Calculated properties

Compound & Case & Theory & Remark & Vacancy formation energy (relative to O2 at 0 K, uncorrected) [eV] \\
\hline
shorted FeCAP made of (111)-oriented Pca21 ZrO₂ and Ru(0001) electrodes & 6 cation planes thick, hcp Ru strained to fit the film, abrupt single-domain model, polarization counted from cubic fluorite, polarized from bottom to top, with one O vacancy just under cation plane 2 from the bottom (by its place in the cubic fluorite), on a site that is fourfold in the bulk, one per 46 Å², neutral cell & PBEsol with a finer k-mesh on r²SCAN+rVV10 geometries & not checked against measurements; includes a local reversal of the film's polarization; the defect may be spread over several sites & 4.99 \\